First-principles data

Formula & Symmetry & Case & Functional & Remark & Result \\
\hline
WO2Cl2 + CH3CH2OH → WO2(CH3CH2O)Cl + HCl protolysis transition state in the gas phase & - & on the S = 0 spin surface & ωB97X-D3(BJ) & - & breaking tungsten–chlorine bond distance 2.75 Å; MBO(W–Cl) for the breaking bond 0.38; breaking hydrogen–oxygen bond distance 1.32 Å; MBO(H–O) for the breaking bond 0.28; forming W–O bond length 1.97 Å; Mayer bond order of the incipient W···O bond 0.76 \\
iridium & No. 225 & Zn randomly substituted for Ir, 12.0 for every 100 atomic sites of the perfect crystal & LDA on PBEsol geometries & - & DOS at E_F 0.88 states/(eV atom) \\
baddeleyite-type hafnia & - & H in an interstitial position neighboring a Mg dopant on a Hf site, overall spin moment 0 μB when the defect charge is +1, 1 μB when it is 0 & HSE & one charge is never the lowest (negative U) & (+1/0) donor level above the valence band 1.44 eV; (+1/0) donor level below the conduction band 4.28 eV \\
the reaction CH3OH* → CH3O* + H* on Ru(10-15) precovered with 1.2 dmbd per nm² & - & 1.69 nm² cell, dmbd: 2,3-dimethylbutadiene & optB88-vdW//rev-vdW-DF2 & the same calculation in rev-vdW-DF2 missed its lab check on clean surfaces' barriers; any barrier to entering the layer is left out & apparent activation barrier, referenced to the gas-phase reactant -0.52 eV \\
a-GaZnO (Ga:Zn = 5:1) & - & O atom (bonded to 2 Ga and 2 Zn; to 3 Ga without the defect; 2.52 Å from the defect) at an O vacancy (charge +2; the missing O was bonded to 2 Ga and 1 Zn; nearest metals Zn at 2.2 Å, Ga at 2.4 Å, Ga at 2.9 Å, Zn at 3.3 Å and Ga at 3.3 Å) & HSE06 on r²SCAN geometries & such values missed their lab check; a learned potential made the glass; includes a lasting rearrangement of the glass & C_Q(¹⁷O) 4.39 MHz \\
clean α-Al2O3(1-102) surface & - & etch step *Al + *OH + HCl(g) → *Al-Cl + H2O(g) (HCl turning OH into H2O; once the site has reacted with 1 HCl), computational cell spanning 1.22 nm² in the surface plane & rev-vdW-DF2//r²SCAN+rVV10 & not checked against measurements; a higher saddle may lie on the way; the saddle covers only a later part of the step & barrier height ΔE‡ above the adsorbed pre-reaction complex 0.69 eV; energy of the transition state with respect to the infinitely separated reactants 0.15 eV \\
interstitial O near the interface of Al2O3 on cation-terminated In0.5Ga0.5As(001) & - & 0.8 Å into the In0.5Ga0.5As from interface 2, the lower cation-terminated (001) face of In0.5Ga0.5As against Al2O3, bonded to 1 As + 1 In at charge 0, bonded to 1 Ga + 2 In at charge -2 & HSE & one site in one model; shallow levels aren't counted & equilibrium defect charge state across the full band gap of In0.5Ga0.5As 0.00 e \\
Si2N2O with an amorphous structure & - & reaction Si-N + CH3OH → Si-OCH3 + H-N of one molecule with one Si-N bond, in the pre-reactive complex formed at one typical 1.72 Å bond, where the Si to be attacked has 4 N neighbours in the host and the leaving N binds 3 Si at 118° and 128° to that bond & r²SCAN+rVV10 & a learned potential made the glass & internuclear distance r between the attacked silicon and the leaving nitrogen 1.81 Å; Si–O distance (attacked atom to the molecule's O) 1.84 Å; separation between the incoming molecule's O and the transferred H 0.98 Å; separation between the departing nitrogen and the hydrogen being transferred 2.48 Å \\
amorphous Ga-Zn oxide (Ga:Zn = 1:2) & - & O atom (bonded to 4 Zn at 1.92 to 2.04 Å), defect-free, quenched sample 7 & HSE06 on r²SCAN geometries & such values missed their lab check; a learned potential made the glass & C_Q(¹⁷O) 3.25 MHz \\
bare, unpassivated (110) InP & - & C atom (bonded to 3 H and Si; one of 3 alike) of intact adsorbed SiMe3(NMe2), coverage 0.68 × 10¹⁴ cm⁻² & r²SCAN on r²SCAN+rVV10 geometries & - & Q_Bader of C (ground state) -0.73 e; C Bader charge (core-hole state, incl. hole charge) -1.43 e; extra electrons in the adsorbate's Bader volumes with the core hole relative to the ground state (overestimate of charge transfer) 0.12; range of initial-state C 1s core-level shifts among like atoms (max − min) 0.21 eV \\
Si(111), with one CH3 on each top Si atom & - & surface C atom (bonded to 3 H, and to C of the adsorbate; 0.9 Å above the adsorbate-free surface's top heavy atom) beside reacted CF2 (turned into C2H3F2 (with CH3 from the slab, on Si)), coverage 0.87 per nm² & r²SCAN on r²SCAN+rVV10 geometries & other products may be lower & Q_Bader of C (ground state) 0.00 e; C Bader charge (core-hole state, incl. hole charge) -1.15 e \\
pristine (100) face of TiC & - & ordered monolayer of the phosphonic acid C12H27O3P (R-PO(OH)2 → RPO3H* + ½ H2, R = dodecyl), molecules packed at 3.06 per nm², 2 to a cell & optB88-vdW on rev-vdW-DF2 geometries & this kind of calculation missed its lab check; such changes were mostly too negative; noisy by about 0.05 eV & WF shift vs. uncoated substrate -0.22 eV \\
ordered Hf0.5Zr0.5O2 & No. 7 & H in an interstitial position neighboring a W dopant on a Hf site, overall spin moment 0 μB when the defect charge is +3, 1 μB when it is +2 & DD-r²SCAN & the pair isn't bound at some charges; such values missed their lab check & vertical transition energy for radiative electron capture, initial charge state +3 2.12 eV; vertical optical ionization energy, electron to the conduction band, initial charge state +2 4.17 eV \\
CCH2CHCHCCHCHCH ring adsorbed on Rh(100) & - & - & RPBE//rev-vdW-DF2 & the same calculation in rev-vdW-DF2 missed its lab check & formation energy w.r.t. CH4(g) + H2(g) 10.07 eV \\
dissociation of adsorbed Al(C2H5)F2 into adsorbed AlF2 and C2H5 on the Al-terminated Ni2Al3(10-11) surface & - & - & RPBE//rev-vdW-DF2 & - & activation barrier relative to the adsorbed reactant 0.69 eV; apparent activation barrier, referenced to the gas-phase reactant -1.05 eV \\
dissociation of adsorbed Al(N(CH3)2)2(EtCp) into Al(N(CH3)2)(EtCp) and N(CH3)2, both adsorbed, on Al-terminated RuAl(100) & - & - & harmonic transition-state theory on rev-vdW-DF2 & this method missed its lab check on barriers; an adsorbate's ring lies on the surface, and has nearly left its metal & log₁₀ of the forward rate constant k_f (s⁻¹) at 200 °C 4.2; log₁₀ of the forward rate constant k_f (s⁻¹) at 300 °C 5.8; log₁₀ of the forward rate constant k_f (s⁻¹) at 400 °C 7.0 \\
hexagonal boron nitride & - & O dopant on a N site neighboring a N-on-B antisite defect, at the measured lattice, charge 0, spin 1/2, about Cs symmetry, nucleus: B with 3 N at 1.44 to 1.45 Å, 3.12 Å from the atom with the most spin, mean of 2 alike & HSE & - & C_Q(¹¹B) 3.72 MHz; nuclear quadrupole coupling asymmetry η 0.03; site spin magnetisation (Voronoi-cell integration) 0.000 electrons \\
diamond-cubic germanium & No. 227 & N substitutional neighboring a C substitutional, overall spin moment 1 μB when the defect charge is 0, 0 μB when it is -1 & HSE & - & total mass-weighted distortion ΔQ (0/-1) 1.56 amu^½ Å; maximum ionic displacement between the 0 and -1 charge states 0.12 Å \\
a layer of atomic N on the Si/Ti-terminated TiSi(210) surface & - & axes b < c < a, 5.1 N atoms/nm² & RPBE on rescaled rev-vdW-DF2 geometries & the same calculation in rev-vdW-DF2 missed its lab check on pure metals & layer adsorption energy per N atom, referenced to NH3(g) minus 3/2 H2(g), exothermic negative 0.13 eV \\
O-vacancy defect near the HfO2(100) (orthorhombic)/SiO2 (amorphous) interface & - & 1.9 Å into the amorphous SiO2 from interface 1, total charge 0, reaction: Si-Si + H2 → Si-H + H-Si & HSE06 + transition-state theory with a kT/h prefactor & one path at one site in one model; may include a change elsewhere in the stack; the products have a lower arrangement; not checked against measurements & log10 of the ZPE-corrected reverse rate constant in s⁻¹ at 125 °C -11.6; log10 of the ZPE-corrected reverse rate constant in s⁻¹ at 400 °C -1.3 \\
V_Si near the interface of SiO2 on strain-relaxed Si0.5Ge0.5(001) & - & 1.8 Å into the Si0.5Ge0.5 from interface 2, at a site bonded to 1 Ge + 1 O + 2 Si, Fermi level at the VBM of Si0.5Ge0.5, against Si & HSE & one site in one model; the defect moves or rebonds away from this site; not checked against measurements & ΔE_f, charge state +2 3.05 eV \\
(101) face of alpha-cristobalite SiO2 carrying 4.9 hydroxyls per square nanometre as single silanols & - & O atom (in a molecule with no bond to the surface; bonded to C and Pd; one of 4 alike) of intact adsorbed Pd(acac)2, coverage 0.61 × 10¹⁴ cm⁻² & PBEsol ΔSCF on r²SCAN+rVV10 geometries & its lab check passed, but had no case like this & O 1s binding energy (referenced to the vacuum level of the adsorbate-free surface, calibrated to one measured line) 537.99 eV; ΔE_B(O 1s) relative to the substrate line 0.05 eV \\
boron in place of an tungsten atom in amorphous W36Si14N50 & - & sample mean, one value per site & RPBE on r²SCAN geometries & not checked against measurements; a learned potential made the glass; some hops don't start from their lowest state; some hops differ from the host atom's; only 2 sites gave a value; sites were chosen for an easy hop of the host's atom & binding energy to a neighboring W vacancy (positive = attractive) -0.30 eV; difference in vacancy-mediated diffusion activation energy from W self-diffusion, taken as barrier difference less vacancy binding energy -0.24 eV \\
Si–H bond cleavage in SiH2(OH)-H by H2O in aqueous solution & - & +3 explicit H2O, pure H2O, associative & r²SCAN-D4/SMD//B3LYP-D4 & this method missed its lab check; the change with temperature is unreliable & lg(k/s⁻¹) per bond from Eyring theory in pure H2O at 80 °C -0.5; lg(k/s⁻¹) per bond from Eyring theory in pure H2O at 160 °C 0.5 \\
the reactant complex of the gas-phase ligand exchange ZnCl2 + SiH2I2 → ZnClI + SiH2ClI & - & singlet & PBE0-D3(BJ)//ωB97X-D3(BJ) & not checked against measurements & ΔH_298 with respect to the isolated reactants -31.8 kJ mol⁻¹ \\
non-crystalline In–Ga–Zn oxide with [In]:[Ga]:[Zn] = 1:3:6 & - & O atom (bonded to 2 Ga and 1 Zn; 2.90 Å from the defect) at an O vacancy holding one H (charge -1; as H on metal; the missing O was bonded to 2 Ga and 2 Zn; nearest metals Zn at 1.8 Å, Zn at 2.2 Å, Ga at 2.7 Å, Ga at 3.1 Å and Ga at 3.4 Å) & HSE06 on r²SCAN geometries & such values missed their lab check; a learned potential made the glass; it may ionize in a larger cell; metals trap two of the electrons, and in HSE06 such forms are almost never as stable as charge +1 & C_Q(¹⁷O) 5.32 MHz \\
periodic (001) heterostructure of alternating CaTiO3 and CaHfO3 perovskite layers & - & alternating slabs 1 and 1 cation planes thick, cell and ions relaxed without stress, sp. gr. P21, pseudocubic axes ordered a ≤ b & PBEsol on r²SCAN+rVV10 geometries & not checked against measurements & mean Born dynamical charge of hafnium in the a direction 5.57 e; mean Hf BEC along b 5.68 e; mean Hf Born charge Z* parallel to the c axis 6.38 e; mean Born dynamical charge of oxygen in the a direction -2.76 e; mean O BEC along b -2.79 e; mean O Born charge Z* parallel to the c axis -2.84 e \\
clean Al(111) & - & C atom (in C2H6N; bonded to 3 H and N; one of 2 alike) of the adsorbed product of the step Hf(NMe2)4 → Hf(NMe2)3* + NMe2*, coverage 0.91 × 10¹⁴ cm⁻² & r²SCAN ΔSCF on r²SCAN+rVV10 geometries & not checked against measurements; the product may have lower forms & core-level C 1s binding-energy shift (relative to C bonded to 3 H and N in gaseous Hf(NMe2)4, a mean over 8 such atoms, after adding the adsorbate-free surface's work function) -1.22 eV; initial-state part of the C 1s shift (relative to C bonded to 3 H and N in gaseous Hf(NMe2)4, a mean over 8 such atoms, after adding the adsorbate-free surface's work function) 0.62 eV; final-state (screening) part of the C 1s shift (relative to C bonded to 3 H and N in gaseous Hf(NMe2)4, a mean over 8 such atoms, after adding the adsorbate-free surface's work function) -1.84 eV \\
an intermediate of the gas-phase ligand exchange TaCl5 + In(CH3)3 → Ta(CH3)Cl4 + In(CH3)2Cl & - & singlet, with both the old and the new bonds, off the path & PW6B95-D3(BJ)//ωB97X-D3(BJ) & not checked against measurements & ΔH_298 with respect to the isolated reactants -69.4 kJ mol⁻¹ \\
Se on Si's site near the interface of pseudomorphic Si0.75Ge0.25 on Si(001) & - & depth 2.1 Å in Si0.75Ge0.25 from interface 1, 4 Si nearest neighbours & HSE & one site in one model & net spin polarization N↑ − N↓ in charge state +1 1 μ_B; nearest-neighbour distance of the Se atom (Se–Si), q = +1 2.506 Å; IAO charge on the selenium atom (q = +1) 0.00 e; peak single-atom spin from Hirshfeld population analysis, on Si, in the +1 charge state 0.11 μ_B \\
4H-silicon carbide & No. 186 & Be dopant on a Si site, 4H polytype, charge -1, spin 1/2, on the hexagonal site of Si, about Cs symmetry, nucleus: C with 4 Si at 1.89 to 1.90 Å, 2.95 Å from the atom with the most spin, mean of 2 alike & PBEsol on HSE06 geometries & - & ¹³C Fermi contact term a 8.89 MHz; dipolar ¹³C hyperfine coupling constant T (A∥ = a_iso + 2T) 5.72 MHz; site spin magnetisation (Voronoi-cell integration) 0.052 electrons \\
the reaction AlCl3* → AlCl2* + Cl* on Al/Co-terminated CoAl(110) precovered with 6.6 Cl per nm² & - & 0.91 nm² cell & optB88-vdW//rev-vdW-DF2 & the same calculation in rev-vdW-DF2 missed its lab check on clean surfaces' barriers; the saddle has no imaginary mode on a rigid slab; the layer rearranges into a higher form than its reference, and a lower one may exist & ΔE_TS relative to the clean surface (gas-phase reference for both) 1.23 eV \\